{"formula": "CsK3Na4Se4", "sg": "P-43m", "xc": "PET-OMAD-S (machine-learned potential)", "remark": "doubtful: the cell and its end members may not have kept one structure", "alloy formation enthalpy from the F-43m parent compounds KNaSe and CsNaSe [meV per atom]": 6.726}
{"formula": "RhPt", "sg": "R-3m, no. 166", "xc": "GGA-PBE", "unit-cell edge length a [Å]": 2.764, "unit-cell parameter c [Å]": 13.45, "ρ [g/cm³]": 16.68, "mean distance to the closest neighbouring atom [Å]": 2.752, "minimum distance between any two atoms [Å]": 2.752}
{"formula": "PbSnTe2", "case": "(110) thin film, parent-cubic {100} orientation, thickness of about 10 Å, with replacement of the outermost tin by cadmium", "xc": "GGA-PBEsol", "remark": "doubtful", "electronic density of states near the Fermi level (within about 0.2 eV) [states/eV per atom]": 0.150}
{"formula": "Zr2CSn MAX phase", "sg": "P63/mmc", "case": "(11-20) surface, 8.4 Å film", "xc": "r²SCAN", "remark": "doubtful: it includes the strain energy of another functional's geometry", "surface energy σ [J/m²]": 1.96}
{"formula": "ordered Ga0.25Al0.75As", "sg": "C2/m, no. 12", "case": "Se_As defect (next to 3 Al and 3 Ga), 6.25% Se doping, -1.2% biaxial strain in the (11-20) plane", "xc": "r²SCAN", "electronic density of states near the Fermi level (within about 0.4 eV) [states/eV per atom]": 0.207}
{"formula": "ordered Sn0.25Ge0.75", "sg": "Pmn2_1, no. 31", "case": "P_Ge defect (site 3 of 6), 4.17% P doping", "xc": "r²SCAN", "unit-cell edge length a [Å]": 4.207, "lattice parameter b [Å]": 13.59, "unit-cell parameter c [Å]": 7.205, "average of the 4 shortest interatomic distances from the doping site [Å]": 2.530, "relative change in mean atomic volume [%]": -0.025}
{"formula": "chalcopyrite copper aluminium disulphide(110) surface", "sg": "I-42d, no. 122", "case": "7.5 Å thick film", "xc": "r2SCAN+D3(BJ)", "ionisation energy [eV]": 5.67}
{"formula": "ordered WS1.5Se0.5", "sg": "C2/m, no. 12", "case": "Cr_W defect (next to 4 S and 2 Se), 1 out of 8", "xc": "MACE-MPA-0+D3(BJ) (machine-learned potential)", "substitutional energy [eV]": 1.13}